Calculated properties

crystal	space group	system	expt.	method	remark	computed band gap Eg [eV]
Li3AgGe2O6	P21	-	-	HSE06	-	2.97
Ta₂ZnAl	Amm2	+3% biaxial strain in the (001) plane	-	r2SCAN	-	0.00
RbMgInF₄	I4mm	-	-	LDA (VWN)	-	3.10
Sr₂TiSnO₆	C2/m	-	-	HISS	-	5.79
CsNa₂As	R3̄m	-	-	SCAN0	-	1.43
NiAl₃	Pmmm	-	NiAl3 (Pnma): band gap 0 eV (metallic, no gap)	HSE06	-	0.00
CsKSb₂STe₂Se	P1	-	-	PBEsol	-	1.06
orthorhombic perovskite LaYO₃	-	-1.2% biaxial strain in the (001) plane	-	evGW0@PBEsol	-	8.05
MgCu2SiSe4	Pmn21	-	-	r²SCAN+rVV10+SOC	-	1.34
In2GaN3	P3m1	-	-	PBE0	-	1.58
LaLu₃S₄F₄	Imm2	-	-	r2SCAN	-	2.66
AuNiO₂	P6₃/mmc	on the lattice of AuRhO2	-	PBEsol+DMFT	-	0.00
RbLiBr₂	Immm	-0.75% uniaxial strain along [100]	-	HSE06	-	5.45
MgLi₂TiSe₄	I4̄	-	-	evGW0@r²SCAN	-	4.10
LaHgBiO	P4/nmm	-	-	LDA	-	0.00
ScBr₃	Pm3̄m	-	ScBr3 (R-3): optical gap 3.5 eV (p to d band edge, approximate, optical absorption)	EV93	-	2.15
ZrTi₂AgN	P4/mmm	-1% uniaxial strain along [110]	-	r²SCAN+D3(BJ)+SOC	-	0.00
TaNb₂Au₆In₃	Cmmm	-	-	PBEsol	-	0.00
Cd₂Sn₂As₂BiSb	C2	at 2 GPa	-	PBEsol	-	0.00
Cd₂SiSeS₃	P1	on the lattice of Hg2SiSeS3	-	HSE06	-	2.79
Ba₂SrNBi	P4/mmm	-	-	HSE06	-	0.28
KGaTe₂	I4̄2d	-	-	HSE06	-	2.18
half-Heusler TiIrAs	F-43m	-	-	HSE06	-	1.56
CdGaAsS	R3m	-2% biaxial strain in the (0001) plane	-	HSE12	-	1.76
VP	Cmcm	-	-	PBEsol+DMFT	-	0.00
KCu₄P₃	R3̄m	-	-	PBEsol+DMFT	-	0.00
Hf₃TiO₈	C2/m	-2.4% biaxial strain in the (001) plane	-	RS-DDH	-	4.68
LiFeF6	R-3	+5.4% shear strain between [0001] and [11-20]	-	HSE06	-	4.00
In4I2BrCl	Cm	-	-	LDA	-	0.00
HfZr₂PbO₈	I4̄2m	at 10 GPa	-	r²SCANh	-	3.55
Ag₃CuCl₄	I4̄2m	-	-	HSE06	-	2.18
V₄I₃Br₅	Cm	-	-	LDA+U	not the ground state	2.80